We ran HSE on orthorhombic BaPuTi2O6 (No. 47) and found that its computed band gap is 0.00 eV. We ran HSE on tetragonal Rb3MnH5 (No. 140) and found that its computed band gap is 3.84 eV.